formula & symmetry & case & theory & calculated band gap [eV] \\
\hline
rhombohedral Sb$_{2}$Se$_{2}$Te & R-3m & +1% axial strain in the [11-20] direction & HSE06+D3 & 0.79 \\
orthorhombic ordered YGa$_{2}$Sc$_{0.5}$Al$_{0.5}$N$_{4}$ & Amm2 & - & HLE16 & 2.41 \\
Ba2Ni3Sb2O2 & I4/mmm & - & HSE & 0.00 \\
cubic LaAu$_{3}$O$_{4}$ & Pm-3n & - & HSEsol & 0.00 \\
rhombohedral Li$_{3}$MoO$_{3}$Cl$_{3}$ & R3 & - & HSE & 4.05 \\
monoclinic FePdNi & C2/m & - & r2SCAN+rVV10 & 0.00 \\
orthorhombic ordered Ba$_{0.5}$Sr$_{1.5}$Cd$_{2}$Bi$_{2}$S & Amm2 & - & HSE & 0.00 \\
hexagonal YAlCO & P6$_{3}$mc & - & ωB97X & 6.78 \\
Ba$_2$Y$_2$O$_4$IBr & P4mm & on the lattice of Sr2Y2O4IBr & r²SCAN & 3.07 \\
MgAgAlSe3 & Cm & -1% uniaxial strain along [010] & r²SCAN & 1.37 \\
orthorhombic Cs$_{3}$RbOI$_{2}$ & Immm & - & r2SCAN+rVV10 & 1.16 \\
monoclinic ordered BaCaZnAs$_{0.5}$P$_{0.5}$Bi & Cm & external pressure of 4.5 GPa & TASK & 0.95 \\
monoclinic Pd$_{3}$Au$_{2}$Ga$_{2}$ & C2/m & -2% axial strain in the [001] direction & vdW-DF2 & 0.00 \\
monoclinic WP$_{4}$ & C2/c & - & GGA-PBEsol & 0.00 \\
trigonal ordered CaAuAs$_{0.5}$Sb$_{0.5}$ & P3m1 & (0001) plane strained biaxially by +3%, remaining dimensions unchanged & MN15-L & 0.00 \\
trigonal Zr$_{3}$SSe$_{3}$Te$_{2}$ & P3m1 & (0001) plane strained biaxially by +2.4%, remaining dimensions unchanged & vdW-DF-cx & 0.00 \\
monoclinic WSTe & P2/m & keeping the TiSTe lattice & HSE & 0.00 \\
monoclinic In$_{2}$AlTeSe$_{2}$ & Cm & -2% biaxial strain parallel to (001) & HSE06+D3 & 1.97 \\
monoclinic LiHSe & Cc & - & B3PW91 & 4.16 \\
tetragonal ScPt$_{2}$Co & P4/mmm & - & r²SCAN & 0.00 \\
monoclinic KHCl$_{2}$ & P2$_{1}$/m & - & HSE & 6.74 \\
tetragonal YScAu$_{2}$Cd$_{2}$ & P4/mmm & +3% biaxial strain parallel to (110) & SCAN & 0.00 \\
triclinic ordered Zn$_{0.5}$Cd$_{0.5}$As$_{4}$ & P-1 & - & GGA-PBEsol & 0.00 \\
hexagonal NiCu$_{15}$ & P-6m2 & - & r²SCAN & 0.00 \\